Simulation summary

crystal & space group & theory & remark & mixing energy relative to KZn$_2$GaSe$_4$ and KHg$_2$GaSe$_4$ in the I-4 structure [meV per atom] \\
\hline
KZnHgGaSe$_4$ & I-4 & MACE-MPA-0 (machine-learned potential) & doubtful: the cell and its end members may not have kept one structure & 5.842 \\